Calculated properties

## Ca2CdI6 (P-31m)
MACE-MPA-0+D3(BJ) (machine-learned potential) results
remark: without LO-TO splitting
top zone-centre optical mode: 181 cm-1

## Ga$_3$In$_3$S$_2$Te$_4$ (No. 8)
PET-MAD-S 1.6+D3(BJ) (machine-learned potential) results
remark: without LO-TO splitting
top zone-centre optical mode: 327 cm-1